Simulation summary

intermetallic TiRu<sub>2</sub>RhAl<sub>2</sub> (Cmmm, no. 65) by HSE06 → lowest optical phonon at the zone centre (negative if imaginary) 142.4 cm⁻¹
SnNb<sub>4</sub>Ge<sub>5</sub> (tin niobium germanide) (R3m, no. 160) by r2SCAN → formation energy 0.12 eV/atom
La<sub>4</sub>GeP (P4/mmm, no. 123) by PBEsol → bulk modulus 58 GPa
YAlSbAsO<sub>8</sub> (I-4m2, no. 119) by r2SCAN+D3(BJ)-ATM+SOC → electron effective mass 0.40 m_e